DFT results

Calculations on trigonal CuGaSeTe (P3m1) with PBE+D3(BJ) yield a ρ of 5.853 g/cm3, a mean NN distance of 2.459 Å, a lattice parameter a of 4.077 Å, a c of 13.40 Å and an average distance from the Cu site to its 4 nearest neighbors of 2.405 Å.